First-principles data

formula  case  functional  remark  log₁₀ of the forward rate constant k_f (s⁻¹) at 200 °C  log₁₀ of the forward rate constant k_f (s⁻¹) at 300 °C  log₁₀ of the forward rate constant k_f (s⁻¹) at 400 °C  log10 of the reactive sticking coefficient at 300 °C, neglecting site blocking by the layer
MoOBr₂–O bond-breaking step MoO₂Br₂* → MoOBr₂* + O* on Si-terminated Mo₃Si(110) with 3.7 N(CH₃)₂ nm⁻² preadsorbed  1.35 nm² cell  harmonic transition-state theory on optB88-vdW//rev-vdW-DF2  the same calculation in rev-vdW-DF2 missed its lab check on clean surfaces' barriers; the layer rearranges into a higher form than its reference, and a lower one may exist; the search may have missed a lower arrangement of the layer; may be too fast, as any rise to the separated fragments isn't counted  7.5  8.5  9.2  0.0